Simulation summary

crystal & case & functional & remark & result \\
\hline
Pt3Sn (111)/Si2N2O (010) interface & - & r2SCAN+rVV10 with HSE06 band edges & - & Ec − EF at the interface 4.74 eV \\
a-Si0.6Ti0.4O2/4H-SiC interface & - & r2SCAN meta-GGA & a learned potential made the glass & gate dielectric density 2.410 g/cm³; insulator ε∞ 2.713 \\
a-Tb2Ti2O7/GaN interface & - & dielectric-dependent PBE0 & a learned potential made the glass; 4f levels left out & calculated Eg of the dielectric 5.229 eV \\
CoSi2(001)/Si(001) interface, sevenfold-coordinated structure, with Zr substituted for Co & 1.69·10¹⁴ at./cm² & r2SCAN meta-GGA & another sort of site lies lower; the contact is strongly strained; a lone dopant may differ; an idealized interface; this method failed its lab check & segregation energy E_seg from the CoSi2 interior -3.19 eV \\
cubic ZnS (110) covered by TiS3 (10-1) & - & r2SCAN+rVV10 with HSE06 band edges & - & valence-band offset (TiS3 minus ZnS) 1.18 eV; conduction-band offset (TiS3 minus ZnS) -1.14 eV \\
MoSe2 (0001) covered by Nb2O5 (100) & - & r2SCAN+rVV10 with HSE06 band edges & - & valence-band offset (Nb2O5 minus MoSe2) -2.91 eV; conduction-band offset (Nb2O5 minus MoSe2) -0.20 eV \\
largely disordered Hf3Au–a-Al2O3 interface, with 7 O/nm² at the interface & - & r2SCAN meta-GGA & a learned potential made the glass; this method failed its lab check & effective work function (EWF) 3.339 eV \\
TiN (001)/Si-ended CoSi (111) interface & - & r2SCAN+rVV10 & - & work of separation 2.33 J/m2; work of adhesion Wad (at most 2γ_metal) 2.33 J/m2; contact angle 72 deg; interlayer distance at the interface 1.61 Å \\
NbIr (110)/cubic GeTe (110) junction & - & r2SCAN+rVV10 & this method failed a lab check: work of separation & work of separation 2.84 J/m2 \\
YN (100)/Si3Ge (110) [diamond structure (100)] junction & - & r2SCAN+rVV10 & - & work of separation 1.68 J/m2; smallest cross-interface atomic separation 1.80 Å; interface dipole barrier -2.08 eV \\
CuCl (100) covered by Bi2SiO5 (100) & - & r2SCAN+rVV10 with HSE06 band edges & - & valence-band offset (Bi2SiO5 minus CuCl) -2.72 eV \\
Pn-3m Cu2O(111) on P63/mmc LiNbO2(0001) & - & r2SCAN+rVV10 & - & work of separation 0.99 J/m2; smallest cross-interface atomic separation 2.06 Å; interface dipole barrier 2.72 eV \\
MgO (100)/BaMg2P2 (10-11) junction & - & r2SCAN+rVV10 & - & work of separation 0.51 J/m2; smallest cross-interface atomic separation 2.09 Å; interface dipole barrier -0.13 eV \\
Ta2AlC on AlSb(001) & - & r2SCAN meta-GGA & - & interfacial energy σ 1.39 J/m2 \\
Si (001)–LaS interface & - & r2SCAN meta-GGA & - & interfacial energy σ 1.05 J/m2 \\
diamond (001)–NiB interface & - & r2SCAN meta-GGA & - & interfacial energy σ 3.75 J/m2 \\
ReO3 on 3C-SiC(110) & - & r2SCAN meta-GGA & - & interfacial energy σ -2.18 J/m2 \\
Pca21 ZrO2(100) on Im-3m Mo(100) & - & r2SCAN+rVV10 & an idealized interface; this method failed its lab check & inverse interfacial capacitance density in the static limit -0.3 m²/F; excess equivalent oxide thickness Δteq with ions relaxed in the field -0.1 Å \\
H as an interstitial at the interface of Si0.5Ge0.5 on Si(111) & 1.95×10¹⁴ per cm² & HSE06 hybrid DFT & the alloy is an ordered stand-in & ΔE (interstitial in Si bulk minus main interface site) 0.00 eV; energy at an interstitial site in the interface with respect to the main interfacial site 0.00 eV; ΔE (main interface site → interstitial site in bulk Si0.5Ge0.5) 0.01 eV \\
Au2O3 (110)/LaCuOS (001) junction & - & r2SCAN+rVV10 & - & work of separation 2.91 J/m2; smallest cross-interface atomic separation 1.81 Å; interface dipole barrier 2.44 eV \\
Bi incorporated on Ge or Si sites at the boundary between the Ge layer and the underlying Si(001) & 1.69·10¹⁴ at./cm² & HSE06 hybrid DFT & - & segregation energy from bulk Si 0.02 eV; segregation energy from bulk Ge -0.07 eV; impurity energy in bulk germanium relative to bulk silicon 0.09 eV \\
a-Al0.7Zr0.3ON0.43/GaN interface & - & r2SCAN meta-GGA & a learned potential made the glass & gate dielectric density 3.844 g/cm³; insulator ε∞ 3.913 \\
Pd2Si (11-21)/MgF2 (101) junction & - & r2SCAN+rVV10 & - & smallest cross-interface atomic separation 1.94 Å; interface dipole barrier 0.91 eV \\
a-Hf0.8Mg0.2O1.1N0.47/Si interface & - & r2SCAN with hybrid band edges & a learned potential made the glass; this method failed its lab check & conduction band offset (Hf0.8Mg0.2O1.1N0.47 relative to Si) 1.216 eV; valence band offset (barrier for holes) 2.153 eV \\